Crystal  Case  Theory  Remark  Hubbard U of the defect level, U_eff, with q = +1 as the middle charge state [eV]  Hubbard U of the defect level, U_eff, with q = 0 as the middle charge state [eV]
carbon vacancy close to the interface between a SiO2 overlayer and 4H-SiC(1-100)  2.1 Å into the 4H-SiC from interface 2, at a site bonded to 4 Si  HISS  one site in one model; the defect moves or rebonds away from this site; the same calculation in HSE06 missed its lab check  0.75  0.25